Calculated properties

Zr4AsTe5 [C2/m, monoclinic] was studied in r²SCAN+rVV10, where its formation energy equals -1.11 eV/atom.
Within r²SCAN, harmonic, ZrTa2C3 [P-3m1, trigonal] is found to have a lowest optical phonon at Γ (negative if imaginary) by r2SCAN of 96 cm⁻¹, a highest phonon at Γ without the LO shift by r2SCAN of 657 cm⁻¹, a lowest phonon among the waves that double the cell (negative if imaginary) by r2SCAN of 76 cm⁻¹, a most imaginary phonon (negative, or 0 if there is none) by r2SCAN of 0 cm⁻¹, a top of the phonon spectrum by r2SCAN of 694 cm⁻¹ and a mean phonon frequency by r2SCAN of 374 cm⁻¹.
Within r²SCAN+D4, Ag(NO3)2 [C2/c] is found to have a net magnetic moment of 0.00 μB/atom.
A (102) slab of ScSnO [P4/nmm, tetragonal] was studied in r2SCAN (remark: on (102), with the saddle 0.03 eV below the gas), where its barrier to splitting gaseous NH3 in r2SCAN equals 0.00 eV.